beta-moly disilicide, point defect Pt$_\text{i}$; HSE06 (remark: this charge state isn't settled); distance between Pt and its nearest neighbor Si in the 0 charge state: 2.16 Å; distance between Pt and its nearest neighbor Si in the -2 charge state: 2.17 Å